Simulation summary

crystal & space group & case & functional & remark & result \\
\hline
M-yttrium orthotantalate & C2/c & - & vdW-DF & - & relative energy vs. the P-4m2 polymorph -254.9 meV per atom \\
ZrTaSi2 & Pm & - & rSCAN & - & electronic DOS in a window of about ±0.4 eV centered on the Fermi energy 0.416 states/eV per atom \\
intermetallic CeRhCd2In3 & P-4m2 & +3% equibiaxial strain in (100), other strain components zero & DFT (PBEsol) & - & ⟨dNN⟩ 2.898 Å; distance from rhodium to the closest atom in its first coordination shell 2.715 Å; largest Rh–ligand distance in the first coordination shell 2.820 Å \\
La2K2Si3O10 & I4/mmm & - & DFT (PBEsol) & - & cell volume per atom 11 A^3/atom \\
MnPtPdNi & Pmmm & - & WC & - & net spin moment 1.2 Bohr magnetons per atom \\
bismuth antimonide (BiSb7) & R3m & - & DFT (PBE) & - & calculated band gap Eg 0.0 eV \\
ScInSTe2 & - & atomically thin sheet, +2% in-plane biaxial strain & hybrid DFT (HSE06) & doubtful & ionization energy 5.6 eV \\
SnMnNP & P3m1 & under uniaxial strain of -0.5% in the [1-100] direction & MACE-MPA-0 (machine-learned potential) & - & cell volume per atom 17 A^3/atom \\